When atomic N adsorbed on W(110), with half a layer of O in threefold hollows (2×1) (coverage 0.88 per nm²) is calculated with r²SCAN+rVV10 (remark: a bond of the surface opens), the shortest adsorbate–surface N–W distance is 1.95 Å.